First-principles data

Nb4WC2N3 [No. 187] | MACE-MPA-0 (machine-learned potential) | volume: 10.9 Å³/atom
CrCo3Si4 [No. 146] | PET-OMat-S (machine-learned potential) | volume: 11.3 Å³/atom
GdFe12B6 [R-3m] | PBE+U | volume: 10.3 Å³/atom
NbWTi2Se8 [No. 156], P = 6 GPa | PBE+D3(BJ) | volume: 18.9 Å³/atom